Simulation summary

## non-crystalline Zn2SiO4, reaction Zn-O + H2O → Zn-OH + H-O of one molecule with one Zn-O bond, at one 2.07 Å bond picked as typical, with the attacked Zn bonded to 5 O, and the leaving O to 1 Si and 3 Zn at angles of 96°, 117° and 121° to the bond, with the molecule beside it, before it reacts
r2SCAN+rVV10 results
remark: a learned potential made the glass; other bonds change too
atoms-in-molecules (AIM) charge on the Zn undergoing attack: 1.36 e
atoms-in-molecules (AIM) net charge of the leaving oxygen: -1.49 e
net Bader charge on the reacting molecule's O: -1.36 e
Bader charge q(H) of the transferred atom: 0.65 e

## amorphous InGaZnO4, reaction Zn-O + HF → Zn-F + H-O of one molecule with one Zn-O bond, at one 1.97 Å bond picked as typical, with the attacked Zn bonded to 5 O, and the leaving O to 1 Ga, 1 Zn and 1 In at angles of 99° and 126° to the bond, in the product
r2SCAN+rVV10 results
remark: a learned potential made the glass; other bonds change too; the molecule falls apart with no barrier; the attacked bond doesn't fully break
atoms-in-molecules (AIM) charge on the Zn undergoing attack: 1.35 e
atoms-in-molecules (AIM) net charge of the leaving oxygen: -1.32 e
net Bader charge on the reacting molecule's F: -0.80 e
Bader charge q(H) of the transferred atom: 0.63 e